With PET-OMat-S (machine-learned potential), we obtain for orthorhombic NbTaMo4 (Cmmm, orthorhombic) (shear strain of +1.5% between the [100] and [001] directions) a lowest optical phonon at the zone centre (negative if imaginary) of 154.0 cm⁻¹.

With GFN1-xTB (tight binding), we obtain for trigonal Si5C (P3m1, trigonal) a lowest optical phonon at the zone centre (negative if imaginary) of 94.99 cm⁻¹.

Calculations on monoclinic SnSe2O6 (P21/c, monoclinic) (biaxial ε_∥ = +1.2%, (100) plane) with SevenNet-l3i5 (machine-learned potential) yield a lowest optical phonon at the zone centre (negative if imaginary) of 23.00 cm⁻¹.

With rVV10, we obtain for Nb3SeTe8 (C2/m) (+2.25% shear strain between [100] and [010]) a lowest optical phonon at the zone centre (negative if imaginary) of -31.47 cm⁻¹.

With DFT-HSE06, we obtain for 4H-Ag ((0001) plane strained biaxially by +2%, remaining dimensions unchanged) a lowest optical phonon at the zone centre (negative if imaginary) of 43.62 cm⁻¹.

With BEEF-vdW, we obtain for monoclinic BaSiP2O8 (C2/m, monoclinic) a lowest optical phonon at the zone centre (negative if imaginary) of 82.39 cm⁻¹.

With DFT (LDA), we obtain for Cr4Ga (I4/m) a lowest optical phonon at the zone centre (negative if imaginary) of 213.8 cm⁻¹.

Calculations on rhombohedral GaAl4P2As3 (R3m, rhombohedral) with PET-OMat-S (machine-learned potential) yield a lowest optical phonon at the zone centre (negative if imaginary) of 49.65 cm⁻¹.

Calculations on monoclinic InAlPAs (Cc, monoclinic) with DFT-PBEsol yield a lowest optical phonon at the zone centre (negative if imaginary) of 68.13 cm⁻¹.

With MACE-MPA-0 (machine-learned potential), we obtain for NiAuAgIn (I-4m2) a lowest optical phonon at the zone centre (negative if imaginary) of 81.17 cm⁻¹.

With PBEsol+D3(BJ), we obtain for monoclinic C3IN (P21/m, monoclinic) (remark: doubtful: it relaxed to a cell whose proportions differ from the given one's by over 8%) a lowest optical phonon at the zone centre (negative if imaginary) of 32.91 cm⁻¹.

Calculations on rhombohedral Rb4KH5 (R-3m, rhombohedral) with DFT-r2SCAN yield a lowest optical phonon at the zone centre (negative if imaginary) of 34.09 cm⁻¹, a mean electronic relative permittivity of 2.632, a long-wavelength refractive index (mean over directions) of 1.622 and a birefringence (extraordinary less ordinary index) of 0.001.

With DFT-PBEsol, we obtain for orthorhombic SrYAuS3 (Cmcm, orthorhombic) a lowest optical phonon at the zone centre (negative if imaginary) of 24.88 cm⁻¹, a mean electronic relative permittivity of 7.523 and a long-wavelength refractive index (mean over directions) of 2.743.

Calculations on VTaSi (P4/nmm) with PET-OMAD-S (machine-learned potential) yield a lowest optical phonon at the zone centre (negative if imaginary) of 124.9 cm⁻¹.

With GFN1-xTB (tight binding), we obtain for open-framework Si (Si24) (biaxial ε_∥ = +1%, (010) plane) a lowest optical phonon at the zone centre (negative if imaginary) of 49.07 cm⁻¹.

Calculations on LiYAuGa (F-43m) with DFT-PBEsol yield a lowest optical phonon at the zone centre (negative if imaginary) of 85.39 cm⁻¹.

Calculations on monoclinic ZnCdP4 (Pc, monoclinic) (shear strain of +1.5% between the [010] and [001] directions) with DFT-PBEsol yield a lowest optical phonon at the zone centre (negative if imaginary) of 65.83 cm⁻¹, a mean electronic relative permittivity of 10.28 and a long-wavelength refractive index (mean over directions) of 3.205.

Calculations on tetragonal SnO2 (I4/m, tetragonal) (cell parameters taken from PbO2) with SevenNet-0+D3(BJ) (machine-learned potential) yield a lowest optical phonon at the zone centre (negative if imaginary) of 76.89 cm⁻¹.

Calculations on RbKCaSnO4 (P2/m) (+3% biaxial strain in the (001) plane) with DFT-r2SCAN yield a lowest optical phonon at the zone centre (negative if imaginary) of 67.67 cm⁻¹, a mean electronic relative permittivity of 3.450 and a long-wavelength refractive index (mean over directions) of 1.857.

With DFT-r2SCAN, we obtain for Pt4Pd (R-3m) a lowest optical phonon at the zone centre (negative if imaginary) of 37.42 cm⁻¹.

Calculations on CsRbCa2Sb2 (P4mm) (on the lattice of CsRbCa2Bi2) with DFT-PBEsol yield a lowest optical phonon at the zone centre (negative if imaginary) of 41.22 cm⁻¹, a mean electronic relative permittivity of 6.307, a long-wavelength refractive index (mean over directions) of 2.511 and a birefringence (extraordinary less ordinary index) of -0.159.

Calculations on cubic Cs2NaInH6 (Fm-3m, cubic) (under 3 GPa pressure) with PBEsol+D3(BJ)-ATM yield a lowest optical phonon at the zone centre (negative if imaginary) of 91.74 cm⁻¹, a mean electronic relative permittivity of 4.466, a long-wavelength refractive index (mean over directions) of 2.113 and a birefringence (extraordinary less ordinary index) of 0.000.

With DFT-PBEsol, we obtain for monoclinic Al2Te3 (Cc, monoclinic) (under 0.5 GPa pressure) a lowest optical phonon at the zone centre (negative if imaginary) of 41.01 cm⁻¹, a mean electronic relative permittivity of 8.955 and a long-wavelength refractive index (mean over directions) of 2.993.

With DFT-r2SCAN, we obtain for cubic Mn2CoGe (F-43m, cubic) (ε_[001] = -1.5%, uniaxial) a lowest optical phonon at the zone centre (negative if imaginary) of 154.1 cm⁻¹.